Simulation summary

At the SCAN level, ScAg2InS4 [P2/m] shows a theoretical direct gap E$_g$,dir of 1.781 eV.
At the PET-OMat-S (machine-learned potential) level, monoclinic Cd$_3$S$_2$Te [Cm] (+3% (001) biaxial strain) shows a strain energy E$_s$ of 13.05 meV atom⁻¹ and an avg. in-plane stress (+ = tension) of 2.307 GPa.